Simulation summary

| formula | symmetry | system | theory | remark | work function [eV] |
|---|---|---|---|---|---|
| Pt2NiIn4 | R-3m | (10-11) facet, 7.2 Å film | PBEsol | - | 4.21 |
| Sc2PdCu | P4/mmm | (110) facet, 4.6 Å film | r²SCAN | - | 3.40 |
| Y2PdGe | Amm2 | (010) facet, 11.6 Å film | rMS-RPBEl | - | 3.11 |
| Sn4SbP2 | R-3m | (11-20) facet, 10.2 Å film | PBEsol | - | 4.35 |
| LuPb2 | I4/mmm | (100) facet, 9.6 Å film | r²SCAN+SOC | - | 3.87 |
| AgIn4 | I4/m | (001) facet, 7.3 Å film | HISS | doubtful: the cell's symmetry or starting geometry may have kept it from a lower structure | 4.25 |
| BaSrMgPd | R3m | (11-20) facet, 9.1 Å film | r²SCAN+SOC | - | 2.73 |
| MgPtNiAl | F-43m | (110) facet, 12.8 Å film | PBEsol | - | 4.45 |
| CaVB4 | P6/mmm | (11-20) facet, 4.5 Å film | r²SCAN | - | 3.56 |
| FeAs4 | C2/m | (001) surface, 9.3 Å film | HSE06 | doubtful | 4.98 |
| FeIr4Rh3 | C2/m | (010) surface, 4.0 Å film | PBEsol | - | 4.84 |
| full-Heusler MnFe2Ge | - | (110) facet, 7.9 Å film | HSE06 | doubtful | 4.42 |